Computed values

the reaction Al(CH3)3* → Al(CH3)2* + CH3* on Al/Sc-terminated Al3Sc(111) precovered with 2.5 (MeCp) per nm² (lateral cell area: 2.03 nm²) was studied in rev-vdW-DF2 (remark: this method missed its lab check on clean surfaces' barriers; the surface itself rearranges; the layer rearranges into a higher form than its reference, and a lower one may exist; may include a further rebuilding of the surface), where its intrinsic activation energy of the surface step, from the adsorbed reactant equals 0.47 eV and its reverse reaction barrier with respect to separately adsorbed products equals 0.52 eV.
Within DFT-r2SCAN, nitrogen incorporated on the oxygen sublattice (N_O) in α-quartz germanium dioxide (μ_tot(q = 0) = 1 μB, μ_tot(q = -1) = 0 μB) is found to have a mass-weighted structural difference ΔQ = (Σ m_i ΔR_i²)^½ between charge states 0 and -1 of 2.60 amu^½ Å and a max. atomic displacement, 0/-1 of 0.16 Å.
Within DFT-PBEsol, polar orthorhombic (Pca21) ZrO2 with Ca on 6.25% of the cation sites and W on 6.25% of the cation sites (stress-free, one quasi-random Zr28Ca2W2O64 cell, uniform polarization reversal with oxygen crossing the cation planes, through Pbcm) (remark: the same calculation in r2SCAN+rVV10 missed its lab check; real films switch at far lower fields) is found to have an ideal coercive field from the steepest point of the switching energy profile, forward of 14.9 MV/cm and a theoretical intrinsic coercivity from the steepest slope of the polarization-reversal path, backward of 14.9 MV/cm.
interstitial H in amorphous In-Ta oxide (In:Ta = 5:1) (mean over sites, Fermi level at the conduction band minimum, against ½H2) was studied in DD-PBE0 (remark: a learned potential made the glass; not checked against measurements; single trapped electrons weren't searched, and may be lower in hybrids), where its defect formation energy E^f[X^q] for q = +1 equals -0.33 eV and its formation energy in charge state -1 (hydride configurations only for charge -1) equals 0.75 eV.
Within r²SCAN on r²SCAN+rVV10 geometries, a surface Pt atom (bonded to 9 Pt, and to N of the adsorbate; 0.2 Å above the adsorbate-free surface's top heavy atom; one of 2 alike) beside the adsorbed product of the step SiMe3* → SiMe2* + Me* (earlier: SiMe3(NMe2) dissociates at its bond to NMe2) on bare Pt(111) surface (0.94 nm⁻² coverage) (remark: the program warned about the relaxation's electronic state; the product may have lower forms) is found to have a Pt Bader charge (ground state) of 0.13 e, a Pt Bader charge (core-hole state, incl. hole charge) of 0.15 e and a difference between the highest and lowest initial-state Pt 4f7/2 shifts of like atoms of 0.08 eV.
Within DFT-r2SCAN, a free-standing 1.19 nm thick (101) film of MoSi2 [I4/mmm] (12 atomic layers, both faces Si-terminated and cut 0.99 Å above the next Mo layer, with 7.4 N atoms/nm² adsorbed in an ordered layer on the top face, 300 K, current along [010]) (remark: not checked against measurements; partly reconstructed from the ideal cut) is found to have a ballistic conductance per unit width for a Fermi level shift of -0.2 eV of 7.66 G₀/nm, a ballistic conductance per unit width for a Fermi level shift of -0.1 eV of 5.91 G₀/nm, a ballistic conductance per unit width for a Fermi level shift of +0.1 eV of 5.07 G₀/nm and a ballistic conductance per unit width for a Fermi level shift of +0.2 eV of 4.33 G₀/nm.
Within rev-vdW-DF2, an ordered monolayer of the carboxylic acid C19H38O2 (R-COOH → RCOO* + ½ H2, R = octadecyl) on bare NiAl(110) (remark: this kind of calculation missed its lab check) is found to have a more stable of the coverages 3.46 and 4.33 by energy per molecule of 4.33 molecules/nm².
An O atom (bonded to 3 Ga at 1.82 to 1.99 Å) in amorphous Ga-Zn-O with Ga:Zn = 5:1 (undefected host, quenched structure no. 8) was studied in r²SCAN with semicore states (remark: such values missed their lab check; a learned potential made the glass), where its ¹⁷O NMR quadrupolar coupling parameter C_Q equals 5.98 MHz.
the reaction Ni(CH2CHCH2)(Cp)* + H* → Ni(Cp)* + CH3CHCH2* on Ni-terminated δ-Ni2Si(100) (axes b < a < c) precovered with 7.6 H per nm² (lateral cell area: 1.05 nm²) was studied in harmonic transition-state theory on optB88-vdW//rev-vdW-DF2 (remark: the same calculation in rev-vdW-DF2 missed its lab check on clean surfaces' barriers; the layer rearranges into a higher form than its reference, and a lower one may exist; an adsorbate's ring lies on the surface, and has nearly left its metal; the barrier may be too low, as DFT didn't follow the whole path; DFT didn't follow the whole path; may be too fast, as any rise to the separated fragments isn't counted), where its log10 of the forward rate coefficient in s⁻¹ per surface site at 200 °C, for unit coverages of the reactants equals 5.2, its log10 of the forward rate coefficient in s⁻¹ per surface site at 300 °C, for unit coverages of the reactants equals 6.6 and its log10 of the forward rate coefficient in s⁻¹ per surface site at 400 °C, for unit coverages of the reactants equals 7.5.
gaseous GeH(vinyl) (name: hydrido(vinyl)germanium) was studied in binary-encounter-Bethe (BEB) theory on G0W0 levels//ωB97X-D3(BJ) (remark: not checked against measurements), where its total cross section for ionization by electron impact at 10 eV equals 0.290 Å², its total cross section for ionization by electron impact at 12 eV equals 1.11 Å², its total cross section for ionization by electron impact at 15 eV equals 2.54 Å², its total cross section for ionization by electron impact at 20 eV equals 4.81 Å², its total cross section for ionization by electron impact at 30 eV equals 7.77 Å² and its total cross section for ionization by electron impact at 50 eV equals 9.65 Å².
An ordered monolayer of the carboxylic acid C5H10O2 (R-COOH → RCOO* + ½ H2, R = butyl) on bare Pd(111) (5.09 molecules per nm², 1 per cell) was studied in optB88-vdW on rev-vdW-DF2 geometries (remark: not checked against measurements; r2SCAN+rVV10's magnetism here may be an artefact), where its average reaction energy per adsorbate (uncoated surface and gas as reference, negative = favourable) equals -0.77 eV.
A Ga atom (neighbours O at 1.85, 1.87 and 1.88 Å; H at 1.55 Å; nearest metal Ga at 2.95 Å; 1.55 Å from the defect) at an O vacancy holding two H (charge 0; as two H on metals; the missing O was bonded to 1 In, 2 Ga and 1 Zn; nearest metals Ga at 2.0 Å, Ga at 2.2 Å, In at 2.3 Å, Zn at 2.8 Å and Ga at 3.4 Å) in amorphous In-Ga-Zn oxide (In:Ga:Zn = 2:3:1) was studied in HSE06 on r²SCAN geometries (remark: such values missed their lab check; a learned potential made the glass), where its nuclear quadrupole coupling constant C_Q of ⁷¹Ga equals -19.4 MHz and its η (EFG) equals 0.75.
Within RPBE, In diffusion along the coincidence interface of Cu(111) with Si-terminated 3C-SiC(111) (matched at 13:9 surface cells, rotated by 13.9°, SiC strained by -1.4% and -1.4%) (remark: the same calculation in r2SCAN missed its lab check; an idealized interface) is found to have an energy of substitutional In above the most favourable In configuration there of 0.00 eV and an energy of the In_Cu–v_Cu pair above the most favourable In configuration there of 0.59 eV.
Within ωB97X-D3(BJ), an intermediate of the gas-phase ligand exchange Pt(CH3)3Cp + AlCl3 → Pt(CH3)3Cl + AlCpCl2 (spin singlet, original and newly formed bonds coexisting) is found to have an aluminum–carbon distance for the bond that the reaction forms of 2.00 Å and a Mayer bond order of the new Al–C bond made by the reaction of 1.07.
An O atom (bonded to 3 Ga at 1.81 to 2.13 Å) in amorphous In-Ga oxide (In:Ga = 1:5) (defect-free, quenched sample 5) was studied in r²SCAN with semicore states (remark: such values missed their lab check; a learned potential made the glass), where its ¹⁷O NMR quadrupolar coupling parameter C_Q equals 2.59 MHz.
Within RPBE on r²SCAN+rVV10 geometries, a ferroelectric Pca2_1 Hf0.5Zr0.5O2(001) film sandwiched between Ti-terminated TiN(111) electrodes under short-circuit conditions (monodomain ordered-alloy film 8 cation layers thick, rock-salt TiN strained into registry with it, atomically sharp interfaces, cubic fluorite taken as zero polarization, O added to the top interface at 1/2 per outermost cation, P_up state (toward the top electrode)) (remark: not checked against measurements) is found to have a through-thickness electric field in the film (positive along P, negative against it) of -1.8 MV/cm.